monoclinic Se8 V5 (space group C2/m, no. 12) by PBEsol+DMFT → largest screened d-shell local moment in the paramagnetic phase 2.084 μ_B, largest instantaneous d-shell magnetic moment 2.502 μ_B
palmierite-type strontium orthovanadate, Al substitutional on vanadium (Al_V), dopant: Al, 12.5% by vdW-DF-cx → total magnetization of the cell 2 μ_B
arsenic dioxide, Br substitutional on O (Br_O) (site 1 of 3) in a sheet, substitution level 1/16 by r2SCAN meta-GGA → lattice parameter a 4.867 Å, unit-cell parameter b 7.924 Å, vertical height h between the lowest and highest atoms 7.834 Å, ⟨dNN⟩ (dopant site, 2-fold coordination) 3.044 Å, per-atom area change ΔA/A0 0.259 %
L12 Ni3Sn by DFT (PBEsol) → average DOS within approximately ±0.4 eV of the Fermi level 0.848 states/eV per atom
rhombohedral In1 Ni1 O3 (space group R3c, no. 161) by DFT (PBEsol) → min. optical phonon freq. at Γ (imag. as negative) 124.5 1/cm
monoclinic Al1 Ga4 In1 Sb6 (space group Cm, no. 8) by HSE06 hybrid DFT → formation enthalpy -0.23 eV/atom
Ti4Cu2O (space group Fd-3m), Hf substituting for Ti (6-fold site), 1 in 16 by DFT (PBEsol) → ΔE_sub 0.36 eV
CoPt5 (space group P-62m), (10-10) surface, 12.3 Å film by MEAM (force field) → surface energy σ 2.32 J/m2
tetragonal N1 Ta1 W1 (space group P4/nmm, no. 129) by SCAN+rVV10 → average DOS within approximately ±0.4 eV of the Fermi level 0.261 states/eV per atom
monoclinic Mo1 O8 Si1 Y2 (space group C2, no. 5), neutral F interstitial (F_i), periodic cell with 24 atoms by r2SCAN meta-GGA → largest displacement of a host atom 0.327 Å
tetragonal Ni5 Pt1 Sn2 (space group I4/mmm, no. 139), Ge substitutional on Sn (Ge_Sn), substitution level 1/8 by DFT (PBEsol) → ΔE_sub -0.10 eV
cubic Hf1 In1 Mn4 (space group F-43m, no. 216), neutral vacant In site (Va_In), periodic cell with 24 atoms by DFT (PBEsol) → average outward displacement of the defect's nearest neighbors -0.036 Å, largest displacement of a host atom 0.112 Å
FrLi2As (space group Pmmn) by DFT (PBEsol) (remark: without LO-TO splitting) → maximum zone-center phonon frequency (no LO-TO splitting) 436 1/cm
tetragonal Ag1 Ga1 Pd2 (space group P4/mmm, no. 123), (110) face, 4.1 Å thick layer by mBEEF (remark: doubtful: it includes the strain energy of another functional's geometry) → surface energy σ 1.05 J/m2
trigonal Ga2 S1 Se1 (space group P-3m1, no. 164), two-dimensional (2D) nanosheet, 3 ML by HSE06@PBE → computed smallest direct gap 2.519 eV
trigonal Al1 Ca1 H1 Si1 (space group P3m1, no. 156), (11-20) face, 10.3 Å thick layer by HSE06 hybrid DFT → valence band maximum below the vacuum level 4.50 eV
B2 ScZn (space group Pm-3m), (110) surface, 9.3 Å film by DFT (PBEsol) → average DOS within approximately ±0.2 eV of the Fermi level 1.309 states/eV per atom
triclinic Ga3 In4 Se1 Te6 (space group P-1, no. 2) by DFT (PBEsol) → average DOS within approximately ±0.4 eV of the Fermi level 0.437 states/eV per atom
MgCd3SeTe3 (space group R3m), neutral Cd interstitial, 32-atom cell, from the pure elements by r2SCAN+rVV10 (remark: doubtful: it includes the strain energy of another functional's geometry) → E_f 2.11 eV
ScSb3Se4Te2 (space group Cm), sheet, 2 layers by rev-vdW-DF2 (remark: doubtful) → EA 5.77 eV
Sr3InRhO6 (space group R-3c), Ru substituting for Rh, 1 in 4 by DFT (PBEsol) → ΔE_sub 0.48 eV
trigonal Hf3 S5 Te1 (space group P31m, no. 157), neutral F interstitial (F_i), 27 atoms per supercell, pure elements as reference by r2SCAN+D3(BJ) → E_f -1.82 eV
orthorhombic chromium monoboride, (100) face, 8.7 Å thick layer by DFT (PBEsol) → electron work function 4.67 eV [expt.: CrB (Cmcm): work function 3.02 eV (extrapolated to 0 K from linear high-temperature dependence)]
chalcopyrite CdGeAs2 (space group I-42d), Lu substituting for Cd, 1 in 8 by PET-OMat-S (machine-learned potential) → ΔE_sub -1.12 eV